DFT results

| compound | space group | theory | result |
|---|---|---|---|
| MnSbPoO6 | Cc | r2SCAN+U | magnitude of the Mn spin magnetic moment with spin-orbit coupling 3.33 μ_B; net spin moment with SOC 3.99 μB per formula unit |
| RbKEu2Bi2 | P4mm | r2SCAN+rVV10 | magnitude of the Eu spin magnetic moment with spin-orbit coupling 6.90 μ_B; net spin moment with SOC 13.97 μB per formula unit |
| Pu<sub>3</sub>Tl<sub>2</sub>LiO<sub>12</sub> | #166 | r²SCAN | magnitude of the Pu spin magnetic moment with spin-orbit coupling 0.94 μ_B; net spin moment with SOC 0.97 μB per formula unit |
| WCs<sub>2</sub>OF<sub>5</sub> | #107 | r2SCAN+U | magnitude of the W spin magnetic moment with spin-orbit coupling 0.36 μ_B; net spin moment with SOC 0.98 μB per formula unit |
| MoPaBiO<sub>6</sub> | #163 | r²SCAN | magnitude of the Mo spin magnetic moment with spin-orbit coupling 0.95 μ_B |
| FeZr<sub>3</sub>Sc<sub>3</sub>Sb<sub>2</sub> | #189 | r²SCAN | magnitude of the Sc spin magnetic moment with spin-orbit coupling 0.17 μ_B; magnitude of the Fe spin magnetic moment with spin-orbit coupling 2.42 μ_B; net spin moment with SOC 1.30 μB per formula unit |
| AmLiCs<sub>2</sub>I<sub>6</sub> | #225 | r2SCAN+rVV10 | magnitude of the Am spin magnetic moment with spin-orbit coupling 5.81 μ_B; net spin moment with SOC 5.87 μB per formula unit |
| IrRuCo<sub>2</sub> | #119 | r²SCAN | magnitude of the Co spin magnetic moment with spin-orbit coupling 1.85 μ_B; magnitude of the Ru spin magnetic moment with spin-orbit coupling 0.49 μ_B; net spin moment with SOC 4.09 μB per formula unit |
| Mg2Ni3Ir | R-3m | r²SCAN | magnitude of the Ni spin magnetic moment with spin-orbit coupling 0.20 μ_B; net spin moment with SOC 0.58 μB per formula unit |
| FrAm(SeO4)2 | P-1 | r²SCAN | magnitude of the Am spin magnetic moment with spin-orbit coupling 5.25 μ_B; net spin moment with SOC 5.84 μB per formula unit |
| Ti2NbTe6 | C2/m | r2SCAN+rVV10 | magnitude of the Nb spin magnetic moment with spin-orbit coupling 0.29 μ_B |
| ReFr<sub>2</sub>F<sub>7</sub> | #15 | r²SCAN | magnitude of the Re spin magnetic moment with spin-orbit coupling 0.96 μ_B; net spin moment with SOC 1.96 μB per formula unit |
| CuPt<sub>2</sub>Fe<sub>2</sub> | #12 | r²SCAN | magnitude of the Fe spin magnetic moment with spin-orbit coupling 3.21 μ_B; magnitude of the Pt spin magnetic moment with spin-orbit coupling 0.36 μ_B; net spin moment with SOC 6.98 μB per formula unit |
| Sn<sub>2</sub>Mn<sub>3</sub>Co<sub>3</sub>O<sub>16</sub> | #8 | r2SCAN+U | magnitude of the Co spin magnetic moment with spin-orbit coupling 0.94 μ_B; magnitude of the Mn spin magnetic moment with spin-orbit coupling 2.62 μ_B |
| Ir<sub>6</sub>VTi<sub>5</sub> | #71 | r²SCAN | magnitude of the V spin magnetic moment with spin-orbit coupling 1.49 μ_B |
| ZrTi2Sb | Cmcm | r²SCAN | magnitude of the Ti spin magnetic moment with spin-orbit coupling 0.68 μ_B |
| AmRa<sub>2</sub>K<sub>3</sub>O<sub>6</sub> | #12 | r²SCAN | magnitude of the Am spin magnetic moment with spin-orbit coupling 3.87 μ_B; net spin moment with SOC 3.87 μB per formula unit |
| K2MnGeTe4 | I-42m | r2SCAN+rVV10 | magnitude of the Mn spin magnetic moment with spin-orbit coupling 4.41 μ_B |
| PdTlK<sub>2</sub>F<sub>6</sub> | #12 | r²SCAN | magnitude of the Pd spin magnetic moment with spin-orbit coupling 0.60 μ_B |
| NpMnCsCl<sub>6</sub> | #74 | r2SCAN+U | magnitude of the Mn spin magnetic moment with spin-orbit coupling 4.41 μ_B; magnitude of the Np spin magnetic moment with spin-orbit coupling 3.58 μ_B |
| UMg<sub>2</sub>Rb<sub>3</sub>S<sub>6</sub> | #12 | r2SCAN+rVV10 | magnitude of the U spin magnetic moment with spin-orbit coupling 1.10 μ_B; net spin moment with SOC 0.93 μB per formula unit |
| AmCe<sub>5</sub>P<sub>6</sub> | #12 | r2SCAN+rVV10 | magnitude of the Ce spin magnetic moment with spin-orbit coupling 0.76 μ_B; magnitude of the Am spin magnetic moment with spin-orbit coupling 5.90 μ_B |
| WBi<sub>14</sub>O<sub>24</sub> | #87 | r²SCAN | magnitude of the W spin magnetic moment with spin-orbit coupling 0.23 μ_B |
| PuAgRb<sub>2</sub>Cl<sub>6</sub> | #87 | r2SCAN+U | magnitude of the Pu spin magnetic moment with spin-orbit coupling 4.55 μ_B; net spin moment with SOC 4.86 μB per formula unit |
| Hg2TcI8 | C2/m | r2SCAN+rVV10 | magnitude of the Tc spin magnetic moment with spin-orbit coupling 2.22 μ_B |
| Np<sub>5</sub>PS<sub>4</sub> | #87 | r²SCAN | magnitude of the Np spin magnetic moment with spin-orbit coupling 3.44 μ_B; net spin moment with SOC 0.18 μB per formula unit |
| IrCuAgF<sub>6</sub> | #102 | r²SCAN | magnitude of the Cu spin magnetic moment with spin-orbit coupling 0.53 μ_B; net spin moment with SOC 0.85 μB per formula unit |
| ZnCu<sub>2</sub>TeO<sub>6</sub> | #15 | r2SCAN+U | magnitude of the Cu spin magnetic moment with spin-orbit coupling 0.68 μ_B |
| NpBi<sub>2</sub>Rb<sub>3</sub>Se<sub>6</sub> | #12 | r2SCAN+rVV10 | magnitude of the Np spin magnetic moment with spin-orbit coupling 3.60 μ_B |
| CoCaTl<sub>2</sub>F<sub>6</sub> | #166 | r2SCAN+U | magnitude of the Co spin magnetic moment with spin-orbit coupling 2.65 μ_B; net spin moment with SOC 3.00 μB per formula unit |
| Co<sub>3</sub>NiTlO<sub>8</sub> | #12 | r2SCAN+U | magnitude of the Ni spin magnetic moment with spin-orbit coupling 1.08 μ_B |
| Fe5Pt3 | C2/m | r²SCAN | magnitude of the Fe spin magnetic moment with spin-orbit coupling 3.17 μ_B; magnitude of the Pt spin magnetic moment with spin-orbit coupling 0.40 μ_B; net spin moment with SOC 16.42 μB per formula unit |